{"compound": "TlFe(SeO4)2", "space_group": "R-3", "method": "r²SCAN+U", "number of electrons in occupied 4p states per Se atom": 1.4, "centroid of the occupied Se 4p PDOS (E_VBM = 0) [eV]": -5.65, "number of electrons in occupied 2p states per O atom": 4.9, "centroid of the occupied O 2p PDOS (E_VBM = 0) [eV]": -2.58}
{"compound": "YbGa2Al2", "space_group": "I4/mmm, No. 139", "method": "r2SCAN", "number of electrons in occupied 5d states per Yb atom": 1.8, "centre of gravity of the occupied Yb 5d states with respect to the Fermi energy [eV]": -3.91, "number of electrons in occupied 4f states per Yb atom": 13.8, "centre of gravity of the occupied Yb 4f states with respect to the Fermi energy [eV]": -0.52, "number of electrons in occupied 4s states per Ga atom": 0.9, "centre of gravity of the occupied Ga 4s states with respect to the Fermi energy [eV]": -7.52}